CaPb2Br5Cl (Cm) was studied in PBEsol, where its mean atomic volume equals 32 Å^3/atom. ε-indium(II) selenide (P-6m2) was studied in r²SCAN+D3(BJ) (remark: doubtful), where its c-axis lattice thermal conductivity at room temperature equals 1.212 W/(m K). As measured, InSe (γ, R3m) has a thermal conductivity of 1.74 W/(m K) (along c).